An O atom (bonded to 2 In and 2 Ga; 3.37 Å from the defect) at interstitial H (charge +1; as a hydroxyl; nearest metals Ga at 2.3 Å, In at 2.6 Å, In at 2.6 Å, Ga at 2.7 Å and Ga at 2.7 Å) in amorphous ternary oxide containing indium and gallium in a mole ratio of 1 to 2 was studied in DFT-r2SCAN (remark: not checked against measurements; a learned potential made the glass; without the cell's charged background, about 0.2 eV higher per unit of positive charge; with the core hole its sign may differ), where its initial-state O 1s binding-energy shift (relative to its element's mean in the defect-free film) equals 0.35 eV and its initial-state O 1s binding-energy shift (relative to the same atom without the defect) equals -0.04 eV.